Computed values

formula, theory, nearest-neighbour distance to Pd at the preferred adsorption site [Å], "adatom z coordinate at its ground-state site, with the clean surface's topmost atom at z = 0 [Å]", Bader charge at the preferred adsorption site [e], magnitude of the Hirshfeld atomic spin population N↑ − N↓ of the adatom at the minimum-energy site [μ_B], energy in the hcp hollow less that in the fcc hollow [eV]
Ge adatom on Pd(111), PBEsol, 2.37, 1.75, 0.56, 0.00, -0.048